| formula | case | method | remark | result |
|---|---|---|---|---|
| the reaction Al(CH3)2Cl* → Al(CH3)Cl* + CH3* on Al/Ni-terminated NiAl(110) precovered with 2.4 acac per nm² | 1.64 nm² cell, acac: acetylacetonate | rev-vdW-DF2 | this method missed its lab check on clean surfaces' barriers; the saddle has no imaginary mode on a rigid slab | energy barrier for the surface reaction from the adsorbed initial state 0.52 eV; transition-state energy relative to the gas-phase reactant -0.56 eV |
| amorphous Ga-Zn-O with Ga:Zn = 1:5 | O atom (bonded to 1 Ga and 2 Zn; 3.03 Å from the defect) at interstitial H (charge +1; as a hydroxyl; nearest metals Zn at 2.4 Å, Zn at 2.4 Å, Zn at 2.5 Å, Zn at 2.5 Å and Zn at 2.7 Å) | HSE06 on r²SCAN geometries | such values missed their lab check; a learned potential made the glass; the sign means little, as η is near 1 | C_Q (e²qQ/h) of ¹⁷O -4.53 MHz |